DFT results

a-InZnO (In:Zn = 1:5), Zn atom (bonded to 4 O; 3.73 Å from the defect) at interstitial H (charge -1; as H on metal; nearest metals Zn at 1.6 Å, Zn at 1.8 Å, Zn at 2.2 Å, Zn at 3.3 Å and Zn at 3.3 Å) by r²SCAN (remark: such values missed their lab check; a learned potential made the glass; usually not the lowest form at this charge; includes a lasting rearrangement of the glass; the sign means little, as η is near 1) -> quadrupole coupling C_Q of ⁶⁷Zn -18.0 MHz, field-gradient asymmetry η 0.97
non-crystalline In–Ga–Zn oxide with [In]:[Ga]:[Zn] = 3:2:1, Zn atom (bonded to 4 O; 3.57 Å from the defect) at interstitial H (charge -1; as H on metal; nearest metals In at 1.8 Å, In at 2.2 Å, Ga at 3.0 Å, Zn at 3.6 Å and In at 3.7 Å) by HSE06 on r2SCAN geometries (remark: such values missed their lab check; a learned potential made the glass; usually not the lowest form at this charge; includes a lasting rearrangement of the glass) -> quadrupole coupling C_Q of ⁶⁷Zn 21.1 MHz
a-GaZnO (Ga:Zn = 5:1), Zn atom (bonded to 6 O at 1.95 to 2.39 Å), defect-free quenched configuration #5 by r2SCAN with semicore states (remark: such values missed their lab check; a learned potential made the glass) -> quadrupole coupling C_Q of ⁶⁷Zn 13.2 MHz
amorphous In-Zn oxide (In:Zn = 1:3), Zn atom (bonded to 4 O; 3.51 Å from the defect) at an O vacancy holding two H (charge 0; as two H on metals; the missing O was bonded to 3 In and 1 Zn; nearest metals In at 1.7 Å, Zn at 2.3 Å, In at 2.4 Å, In at 2.7 Å and In at 3.6 Å) by HSE06 on r2SCAN geometries (remark: such values missed their lab check; a learned potential made the glass) -> quadrupole coupling C_Q of ⁶⁷Zn -12.8 MHz
a-InZnO (In:Zn = 1:1), Zn atom (bonded to 4 O; 3.99 Å from the defect) at an O vacancy (charge +2; the missing O was bonded to 2 In and 2 Zn; nearest metals In at 2.2 Å, Zn at 2.3 Å, Zn at 2.5 Å, In at 2.7 Å and Zn at 2.9 Å) by HSE06 on r2SCAN geometries (remark: such values missed their lab check; a learned potential made the glass; includes a lasting rearrangement of the glass) -> quadrupole coupling C_Q of ⁶⁷Zn 16.9 MHz
non-crystalline In–Ga–Zn oxide with [In]:[Ga]:[Zn] = 1:1:2, Zn atom (bonded to 4 O at 1.94 to 2.08 Å), defect-free quenched configuration #7 by r2SCAN with semicore states (remark: such values missed their lab check; a learned potential made the glass) -> quadrupole coupling C_Q of ⁶⁷Zn 35.6 MHz
a-GaZnO (Ga:Zn = 1:1), Zn atom (bonded to 4 O; 3.45 Å from the defect) at an O vacancy holding one H (charge +1; as H on metal; the missing O was bonded to 2 Ga and 1 Zn; nearest metals Ga at 1.8 Å, Ga at 2.7 Å, Zn at 3.0 Å, Zn at 3.5 Å and Ga at 3.6 Å) by r²SCAN (remark: such values missed their lab check; a learned potential made the glass) -> quadrupole coupling C_Q of ⁶⁷Zn 16.5 MHz, field-gradient asymmetry η 0.16
non-crystalline In–Ga–Zn oxide with [In]:[Ga]:[Zn] = 3:1:1, Zn atom (bonded to 4 O; 2.77 Å from the defect) at an O vacancy with one H 4.0 Å away (charge -1; as H on metal; the missing O was bonded to 2 In and 2 Zn; the metals nearest to the vacant site are Ga at 1.6 Å, In at 1.6 Å, Zn at 2.1 Å, Ga at 3.2 Å and Zn at 3.4 Å) by LAK on r2SCAN geometries (remark: such values missed their lab check; a learned potential made the glass; it may ionize in a larger cell; metals trap two of the electrons, and in HSE06 such forms are almost never as stable as charge +1) -> quadrupole coupling C_Q of ⁶⁷Zn 31.6 MHz